First-principles data

Within r2SCAN+U, calcium iron oxide (Ca4FeO5) [R-3m] (remark: the magnetic order is undecided) is found to have a maximum local moment m_max of 3.56 μB and a min(E_non-FM) − EFM of -0.2 meV per magnetic atom.
Within r2SCAN+U, potassium samarium nickel oxide (KSm2NiO5) [Pnma] is found to have an E_form of -2.65 eV per atom.
Within r2SCAN+rVV10, CsCu4Sb2 [Cmmm] is found to have a magnetic moment of 0.00 Bohr magnetons per atom.
Within DFT-r2SCAN, the Li-Mg-Mn-Ni compound LiMgMn2Ni4 [P4/mmm] is found to have a maximum local moment m_max of 3.63 μB, a saturation magnetization of 1.11 T, an absolute spin polarisation at the Fermi level of 20 % and a min(E_non-FM) − EFM of 88 meV per magnetic atom.
B27 HfB was studied in DFT-PBE, where its shear modulus G equals 161.8 GPa and its Young modulus equals 380 GPa.
Na2PbO3 [C2/m] was studied in DFT-r2SCAN, where its crystallographic density Dx equals 6.41 g cm⁻³ and its cohesive energy of the solid equals 3.74 eV per atom.
Within DFT-PBEsol, cesium palladium selenide (Cs3Pd6Se8) [Amm2] is found to have an E_form of -0.63 eV per atom.
Within PBE against the same mixture, barium lanthanum arsenide (Ba2La3As4) [R-3m] (compare: mixture) is found to have an energy above the competing phase assemblage with the Perdew-Burke-Ernzerhof functional of 24 meV/atom.
RuSeS [P213] was studied in r2SCAN+rVV10, where its crystallographic density Dx equals 7.27 g cm⁻³ and its cohesive energy of the solid equals 4.78 eV per atom.
Within DFT-r2SCAN, LuCo2PH [Cmcm] is found to have a magnetic moment of 0.00 Bohr magnetons per atom.
Within r2SCAN+rVV10, potassium silver iron chloride (K2AgFeCl6) [P21/c] is found to have a volume per atom of 24.4 Å³ per atom.
NpCoSi2 [Cmcm] was studied in DFT-PBE, where its E_form equals -0.48 eV per atom.